Simulation summary

With TASK, we obtain for La₂FeAlO₆ in I4/m (remark: not the ground state) a highest spin magnetic moment among all atomic sites of 4.214 Bohr magnetons. With DFT-r2SCAN, we obtain for a 2D form of MnSnS₄ a highest spin magnetic moment among all atomic sites of 3.205 Bohr magnetons. Calculations on Co3AuN in Pm-3m with DFT-HSE06 (remark: doubtful: the cells may be in different spin or electronic states, so their differences needn't come from the stated change) yield a highest spin magnetic moment among all atomic sites of 1.849 Bohr magnetons. Calculations on M'-gadolinium tantalate with DFT-r2SCAN yield a highest spin magnetic moment among all atomic sites of 6.752 Bohr magnetons. With DFT-PBEsol, we obtain for substitutional Se on the In site in indium niobate (InNbO₄) in P2/c (1 in every 4 substituted) (remark: doubtful: the result may have an error that comes from the set-up or the analysis) a highest spin magnetic moment among all atomic sites of 0.230 Bohr magnetons. With rev-vdW-DF2, we obtain for a 2D form of MgNi₃F₈ in R3̄m (N = 2 layers) a highest spin magnetic moment among all atomic sites of 1.664 Bohr magnetons. With DFT-r2SCAN, we obtain for La₃Mn₂Sb₃O₁₄ in R3̄m a highest spin magnetic moment among all atomic sites of 4.533 Bohr magnetons. With HISS, we obtain for the (100) surface of NiSb2O6 in P42/mnm (7.0 Å film) a highest spin magnetic moment among all atomic sites of 1.778 Bohr magnetons.